Relaxed structures from a DFT study of atomic N adsorbed on Mo(110) precovered with 1.7 C6H6 per nm²

They can include metastable forms and reference structures, such as a clean host or a free molecule. Learned potentials proposed many of the starting structures, and made any amorphous part.

A slab (C18H18Mo100N), relaxed in rev-vdW-DF2 with the first 50 atoms held:
137
Lattice="13.6343 0 0 -4.5448 12.8545 0 0 0 22.5" pbc="T T F"
Mo 0 0 6
Mo 2.727 0 6
Mo 5.454 0 6
Mo 8.181 0 6
Mo 10.907 0 6
Mo -0.909 2.571 6
Mo 1.818 2.571 6
Mo 4.545 2.571 6
Mo 7.272 2.571 6
Mo 9.998 2.571 6
Mo -1.818 5.142 6
Mo 0.909 5.142 6
Mo 3.636 5.142 6
Mo 6.363 5.142 6
Mo 9.089 5.142 6
Mo -2.727 7.713 6
Mo 0 7.713 6
Mo 2.727 7.713 6
Mo 5.454 7.713 6
Mo 8.181 7.713 6
Mo -3.636 10.284 6
Mo -0.909 10.284 6
Mo 1.818 10.284 6
Mo 4.545 10.284 6
Mo 7.272 10.284 6
Mo 0.909 1.286 8.226
Mo 3.636 1.286 8.226
Mo 6.363 1.286 8.226
Mo 9.089 1.286 8.226
Mo 11.816 1.286 8.226
Mo 0 3.856 8.226
Mo 2.727 3.856 8.226
Mo 5.454 3.856 8.226
Mo 8.181 3.856 8.226
Mo 10.907 3.856 8.226
Mo -0.909 6.427 8.226
Mo 1.818 6.427 8.226
Mo 4.545 6.427 8.226
Mo 7.272 6.427 8.226
Mo 9.999 6.427 8.226
Mo -1.818 8.998 8.226
Mo 0.909 8.998 8.226
Mo 3.636 8.998 8.226
Mo 6.363 8.998 8.226
Mo 9.089 8.998 8.226
Mo -2.727 11.569 8.226
Mo 0 11.569 8.226
Mo 2.727 11.569 8.226
Mo 5.454 11.569 8.226
Mo 8.181 11.569 8.226
Mo 0.009 -0.001 10.428
Mo 8.161 0.007 10.444
Mo 1.828 2.568 10.439
Mo 7.276 2.559 10.437
Mo 9.987 2.585 10.44
Mo -1.807 5.113 10.433
Mo 3.638 5.142 10.447
Mo 9.107 5.146 10.445
Mo -0.004 7.712 10.45
Mo 5.454 7.696 10.439
Mo 1.841 10.297 10.439
Mo 7.281 10.281 10.435
Mo 5.442 0 10.455
Mo 10.907 0.007 10.475
Mo -0.896 2.552 10.465
Mo 4.548 2.571 10.482
Mo 0.911 5.13 10.48
Mo 6.38 5.133 10.472
Mo 2.723 7.721 10.475
Mo 8.164 7.715 10.461
Mo 10.899 7.709 10.477
Mo -3.64 10.298 10.463
Mo -0.889 10.278 10.458
Mo 4.558 10.274 10.461
Mo -1.83 12.852 10.473
Mo 11.803 1.261 12.543
Mo 10.011 6.405 12.547
Mo 10.921 3.84 12.59
Mo -0.023 3.866 12.646
Mo 5.464 3.902 12.579
Mo 1.895 6.417 12.572
Mo 4.568 6.431 12.581
Mo 7.294 6.439 12.586
Mo -1.842 9.025 12.639
Mo 3.627 8.989 12.587
Mo -2.7 11.525 12.571
Mo 2.74 11.53 12.583
Mo 5.407 11.55 12.576
Mo 0.005 11.551 12.568
Mo 0.901 1.264 12.697
Mo 3.637 1.267 12.654
Mo 6.41 1.278 12.695
Mo 9.132 1.266 12.728
Mo 8.189 3.848 12.68
Mo 2.746 3.862 12.734
Mo -0.896 6.436 12.662
Mo 0.908 8.975 12.682
Mo 6.373 8.993 12.693
Mo 8.187 11.538 12.667
Mo 9.116 8.99 12.751
N -0.396 7.98 13.766
C 6.704 3.119 14.636
C 6.505 10.688 14.607
C 2.386 1.252 14.765
C 3.202 2.463 14.787
C 0.335 2.641 14.783
C 9.171 2.929 14.767
C 1.147 3.85 14.791
C 7.781 11.367 14.849
C 7.751 0.88 14.892
C 0.953 1.347 14.914
C 9.073 1.473 14.906
C 6.561 1.678 14.874
C 2.578 3.755 14.944
H 5.833 3.75 14.91
C 7.994 3.757 14.865
C 7.587 8.481 14.862
C 8.897 9.112 14.944
C 6.384 9.263 14.883
C 8.966 10.562 14.887
H 5.597 11.284 14.855
H 2.848 0.327 15.123
H -0.701 2.725 15.123
H 10.125 3.381 15.082
H 0.68 4.774 15.143
H 4.207 2.377 15.193
H 7.522 7.436 15.192
H -3.736 11.017 15.239
H 3.119 12.702 15.245
H 8.052 4.737 15.34
H 5.474 8.859 15.33
H 7.771 12.344 15.339
H 0.42 0.548 15.427
H 9.879 0.939 15.416
H 5.686 1.283 15.393
H 9.715 8.569 15.423
H 3.114 4.55 15.463

A slab (C18H18Mo100N), relaxed in rev-vdW-DF2 with the first 50 atoms held:
137
Lattice="13.6343 0 0 -4.5448 12.8545 0 0 0 22.5" pbc="T T F"
Mo 0 0 6
Mo 2.727 0 6
Mo 5.454 0 6
Mo 8.181 0 6
Mo 10.907 0 6
Mo -0.909 2.571 6
Mo 1.818 2.571 6
Mo 4.545 2.571 6
Mo 7.272 2.571 6
Mo 9.998 2.571 6
Mo -1.818 5.142 6
Mo 0.909 5.142 6
Mo 3.636 5.142 6
Mo 6.363 5.142 6
Mo 9.089 5.142 6
Mo -2.727 7.713 6
Mo 0 7.713 6
Mo 2.727 7.713 6
Mo 5.454 7.713 6
Mo 8.181 7.713 6
Mo -3.636 10.284 6
Mo -0.909 10.284 6
Mo 1.818 10.284 6
Mo 4.545 10.284 6
Mo 7.272 10.284 6
Mo 0.909 1.286 8.226
Mo 3.636 1.286 8.226
Mo 6.363 1.286 8.226
Mo 9.089 1.286 8.226
Mo 11.816 1.286 8.226
Mo 0 3.856 8.226
Mo 2.727 3.856 8.226
Mo 5.454 3.856 8.226
Mo 8.181 3.856 8.226
Mo 10.907 3.856 8.226
Mo -0.909 6.427 8.226
Mo 1.818 6.427 8.226
Mo 4.545 6.427 8.226
Mo 7.272 6.427 8.226
Mo 9.999 6.427 8.226
Mo -1.818 8.998 8.226
Mo 0.909 8.998 8.226
Mo 3.636 8.998 8.226
Mo 6.363 8.998 8.226
Mo 9.089 8.998 8.226
Mo -2.727 11.569 8.226
Mo 0 11.569 8.226
Mo 2.727 11.569 8.226
Mo 5.454 11.569 8.226
Mo 8.181 11.569 8.226
Mo -0.903 2.57 10.447
Mo 1.808 2.583 10.45
Mo 7.283 2.579 10.441
Mo 0.916 5.13 10.413
Mo 9.081 5.137 10.439
Mo 10.903 7.71 10.436
Mo -0.909 10.285 10.42
Mo 4.544 10.301 10.445
Mo 0.912 12.85 10.433
Mo 6.364 12.841 10.434
Mo 2.713 0 10.48
Mo 8.177 0.02 10.456
Mo 13.616 0.005 10.456
Mo 4.556 2.56 10.457
Mo 10.013 2.56 10.476
Mo -1.814 5.137 10.478
Mo 3.627 5.133 10.478
Mo 6.36 5.145 10.465
Mo -0.001 7.708 10.473
Mo 2.732 7.712 10.463
Mo 5.454 7.725 10.465
Mo 8.192 7.697 10.457
Mo -3.609 10.281 10.457
Mo 1.809 10.285 10.469
Mo 7.301 10.268 10.471
Mo 3.621 1.319 12.582
Mo 9.101 1.252 12.576
Mo 8.18 3.848 12.572
Mo 2.761 3.851 12.593
Mo 5.471 3.865 12.602
Mo 10.855 3.859 12.59
Mo -0.866 6.397 12.56
Mo 4.64 6.359 12.615
Mo 7.269 6.445 12.603
Mo 0.868 9.029 12.599
Mo 6.335 8.996 12.594
Mo 5.467 11.544 12.566
Mo -2.746 11.561 12.569
Mo 8.175 11.574 12.581
Mo 0.938 1.266 12.747
Mo 6.359 1.274 12.69
Mo 11.824 1.289 12.697
Mo 0.026 3.848 12.688
Mo 1.834 6.436 12.677
Mo 9.997 6.429 12.699
Mo 3.641 8.943 12.671
Mo -1.836 8.989 12.673
Mo 9.07 9.015 12.746
Mo 0.02 11.57 12.661
Mo 2.777 11.561 12.707
N 2.285 8.012 13.759
C 4.796 0.516 14.61
C 11.978 2.973 14.623
C -2.043 7.24 14.62
C 7.247 0.279 14.835
C -3.062 9.484 14.849
C 13.026 0.745 14.854
C 6.093 1.131 14.877
H 3.922 1.157 14.866
C 0.716 1.351 14.934
C 11.839 1.546 14.892
C 0.804 2.801 14.9
C -0.366 3.624 14.872
H 11.08 3.576 14.88
H -1.153 6.628 14.875
C 10.3 6.609 14.883
C 9.133 7.444 14.862
C -1.877 8.674 14.864
C 9.242 8.895 14.924
C 1.239 11.112 14.863
C 2.572 11.684 14.905
C 0.069 11.938 14.853
H 8.204 0.702 15.167
H 8.187 7.009 15.208
H 1.148 10.073 15.195
H -2.975 10.526 15.185
H 8.398 12.553 15.177
H 10.926 1.15 15.339
H 1.739 3.25 15.252
H -0.846 11.58 15.332
H 1.512 0.795 15.436
H 6.151 2.112 15.351
H -0.336 4.595 15.369
H 10.253 5.638 15.379
H -0.972 9.039 15.354
H 8.445 9.457 15.416
H 3.37 11.104 15.374

A slab (C18H18Mo100N), relaxed in rev-vdW-DF2 with the first 50 atoms held:
137
Lattice="13.6343 0 0 -4.5448 12.8545 0 0 0 22.5" pbc="T T F"
Mo 0 0 6
Mo 2.727 0 6
Mo 5.454 0 6
Mo 8.181 0 6
Mo 10.907 0 6
Mo -0.909 2.571 6
Mo 1.818 2.571 6
Mo 4.545 2.571 6
Mo 7.272 2.571 6
Mo 9.998 2.571 6
Mo -1.818 5.142 6
Mo 0.909 5.142 6
Mo 3.636 5.142 6
Mo 6.363 5.142 6
Mo 9.089 5.142 6
Mo -2.727 7.713 6
Mo 0 7.713 6
Mo 2.727 7.713 6
Mo 5.454 7.713 6
Mo 8.181 7.713 6
Mo -3.636 10.284 6
Mo -0.909 10.284 6
Mo 1.818 10.284 6
Mo 4.545 10.284 6
Mo 7.272 10.284 6
Mo 0.909 1.286 8.226
Mo 3.636 1.286 8.226
Mo 6.363 1.286 8.226
Mo 9.089 1.286 8.226
Mo 11.816 1.286 8.226
Mo 0 3.856 8.226
Mo 2.727 3.856 8.226
Mo 5.454 3.856 8.226
Mo 8.181 3.856 8.226
Mo 10.907 3.856 8.226
Mo -0.909 6.427 8.226
Mo 1.818 6.427 8.226
Mo 4.545 6.427 8.226
Mo 7.272 6.427 8.226
Mo 9.999 6.427 8.226
Mo -1.818 8.998 8.226
Mo 0.909 8.998 8.226
Mo 3.636 8.998 8.226
Mo 6.363 8.998 8.226
Mo 9.089 8.998 8.226
Mo -2.727 11.569 8.226
Mo 0 11.569 8.226
Mo 2.727 11.569 8.226
Mo 5.454 11.569 8.226
Mo 8.181 11.569 8.226
Mo -0.903 2.57 10.447
Mo 7.283 2.579 10.44
Mo 0.916 5.13 10.413
Mo 9.081 5.138 10.44
Mo 10.903 7.71 10.436
Mo -0.908 10.286 10.42
Mo 4.544 10.301 10.445
Mo 6.364 12.842 10.434
Mo 0.912 12.85 10.433
Mo 2.713 0 10.48
Mo 8.177 0.02 10.456
Mo 13.616 0.005 10.456
Mo 1.808 2.584 10.45
Mo 4.555 2.56 10.457
Mo 10.013 2.561 10.476
Mo -1.814 5.138 10.478
Mo 3.627 5.133 10.478
Mo 6.36 5.146 10.465
Mo -0.001 7.708 10.472
Mo 2.732 7.712 10.463
Mo 5.454 7.725 10.465
Mo 8.192 7.697 10.457
Mo -3.609 10.281 10.457
Mo 1.809 10.286 10.469
Mo 7.301 10.269 10.471
Mo 3.62 1.319 12.582
Mo 9.101 1.253 12.576
Mo 8.18 3.849 12.573
Mo 2.761 3.851 12.593
Mo 5.471 3.865 12.602
Mo 10.855 3.861 12.59
Mo -0.865 6.398 12.56
Mo 4.639 6.36 12.615
Mo 7.269 6.445 12.602
Mo 0.869 9.029 12.598
Mo 6.336 8.996 12.594
Mo 5.466 11.544 12.566
Mo -2.746 11.561 12.569
Mo 8.175 11.574 12.581
Mo 0.938 1.266 12.748
Mo 6.359 1.276 12.689
Mo 11.823 1.289 12.695
Mo 0.025 3.847 12.689
Mo 1.834 6.436 12.678
Mo 9.998 6.432 12.701
Mo 3.641 8.943 12.671
Mo -1.833 8.991 12.671
Mo 9.071 9.015 12.746
Mo 0.021 11.571 12.661
Mo 2.777 11.562 12.708
N 2.286 8.012 13.759
C 4.794 0.516 14.609
C 11.979 2.976 14.623
C -2.035 7.25 14.62
C 7.245 0.285 14.836
C -3.048 9.497 14.843
C 13.02 0.744 14.855
C 6.089 1.134 14.876
H 3.918 1.155 14.864
C 0.712 1.348 14.934
C 11.836 1.55 14.891
C 0.804 2.797 14.9
C -0.364 3.624 14.873
H 11.082 3.581 14.879
H -1.146 6.636 14.874
C 10.307 6.622 14.885
C 9.142 7.46 14.869
C -1.866 8.683 14.861
C 9.254 8.911 14.924
C 1.243 11.115 14.864
C 2.574 11.69 14.906
C 0.07 11.937 14.853
H 8.201 0.711 15.168
H 8.196 7.028 15.217
H 1.154 10.076 15.196
H -2.959 10.54 15.175
H 8.389 12.553 15.177
H 10.921 1.156 15.336
H 6.144 2.116 15.348
H 1.74 3.244 15.253
H -0.959 9.047 15.348
H -0.843 11.578 15.335
H 1.506 0.789 15.437
H -0.332 4.595 15.37
H 10.258 5.652 15.383
H 8.46 9.476 15.417
H 3.373 11.113 15.375

A slab (C18H18Mo100N), relaxed in rev-vdW-DF2 with the first 50 atoms held:
137
Lattice="13.6343 0 0 -4.5448 12.8545 0 0 0 22.5" pbc="T T F"
Mo 0 0 6
Mo 2.727 0 6
Mo 5.454 0 6
Mo 8.181 0 6
Mo 10.907 0 6
Mo -0.909 2.571 6
Mo 1.818 2.571 6
Mo 4.545 2.571 6
Mo 7.272 2.571 6
Mo 9.998 2.571 6
Mo -1.818 5.142 6
Mo 0.909 5.142 6
Mo 3.636 5.142 6
Mo 6.363 5.142 6
Mo 9.089 5.142 6
Mo -2.727 7.713 6
Mo 0 7.713 6
Mo 2.727 7.713 6
Mo 5.454 7.713 6
Mo 8.181 7.713 6
Mo -3.636 10.284 6
Mo -0.909 10.284 6
Mo 1.818 10.284 6
Mo 4.545 10.284 6
Mo 7.272 10.284 6
Mo 0.909 1.286 8.226
Mo 3.636 1.286 8.226
Mo 6.363 1.286 8.226
Mo 9.089 1.286 8.226
Mo 11.816 1.286 8.226
Mo 0 3.856 8.226
Mo 2.727 3.856 8.226
Mo 5.454 3.856 8.226
Mo 8.181 3.856 8.226
Mo 10.907 3.856 8.226
Mo -0.909 6.427 8.226
Mo 1.818 6.427 8.226
Mo 4.545 6.427 8.226
Mo 7.272 6.427 8.226
Mo 9.999 6.427 8.226
Mo -1.818 8.998 8.226
Mo 0.909 8.998 8.226
Mo 3.636 8.998 8.226
Mo 6.363 8.998 8.226
Mo 9.089 8.998 8.226
Mo -2.727 11.569 8.226
Mo 0 11.569 8.226
Mo 2.727 11.569 8.226
Mo 5.454 11.569 8.226
Mo 8.181 11.569 8.226
Mo 8.168 0.012 10.448
Mo 1.82 2.58 10.442
Mo 7.267 2.567 10.444
Mo 9.096 5.148 10.437
Mo 11.819 5.096 10.433
Mo -0.003 7.71 10.432
Mo 5.45 7.7 10.442
Mo 1.846 10.31 10.433
Mo 7.283 10.277 10.435
Mo -4.54 12.847 10.426
Mo 0.909 12.85 10.441
Mo 2.72 -0.001 10.476
Mo 10.905 0.006 10.483
Mo -0.899 2.54 10.454
Mo 4.54 2.577 10.482
Mo 9.983 2.58 10.452
Mo 0.916 5.142 10.476
Mo 6.369 5.139 10.474
Mo 3.622 5.162 10.452
Mo 2.715 7.726 10.483
Mo 8.165 7.714 10.461
Mo 10.898 7.711 10.477
Mo -3.627 10.293 10.475
Mo -0.889 10.274 10.466
Mo 4.561 10.275 10.465
Mo 3.666 1.249 12.589
Mo 11.82 1.288 12.566
Mo 10.887 3.85 12.573
Mo 5.42 3.913 12.592
Mo -0.943 6.393 12.629
Mo 4.538 6.435 12.58
Mo 7.29 6.439 12.582
Mo 9.996 6.408 12.56
Mo 1.782 6.453 12.636
Mo -1.76 8.969 12.643
Mo 3.636 8.992 12.587
Mo -2.689 11.527 12.587
Mo -0.002 11.572 12.585
Mo 2.739 11.557 12.582
Mo 5.428 11.58 12.583
Mo 0.915 1.29 12.669
Mo 6.385 1.293 12.694
Mo 8.168 3.849 12.685
Mo -0.041 3.854 12.72
Mo 2.709 3.865 12.709
Mo 0.953 9.044 12.659
Mo 6.39 9.004 12.688
Mo 8.207 11.542 12.669
Mo 9.121 1.266 12.753
Mo 9.139 8.975 12.75
N -0.037 7.731 13.726
C 2.464 2.063 14.616
C 6.641 3.14 14.629
C 6.599 10.77 14.607
C 0.009 2.281 14.832
C 9.099 2.914 14.826
C 7.642 0.885 14.896
C 1.165 1.432 14.858
H 3.334 1.423 14.878
C 8.976 1.461 14.933
C 6.468 1.707 14.878
C 2.629 3.49 14.894
C 0.126 3.73 14.913
H 5.77 3.78 14.885
C 7.938 3.759 14.876
C 1.457 4.313 14.886
C 7.609 8.524 14.862
C 8.938 9.111 14.938
C 6.432 9.345 14.873
C 9.056 10.557 14.857
H 5.711 11.393 14.858
C 7.896 11.406 14.851
H 10.054 3.35 15.15
H 12.684 1.854 15.156
H 1.549 5.347 15.237
H 7.51 7.486 15.202
H -3.625 10.982 15.196
H 2.993 12.708 15.249
H 1.117 0.458 15.349
H 8.001 4.747 15.334
H 5.513 8.975 15.332
H 7.939 12.38 15.346
H 9.766 0.909 15.448
H 5.565 1.347 15.374
H 3.532 3.853 15.387
H -0.679 4.297 15.386
H 9.738 8.549 15.424
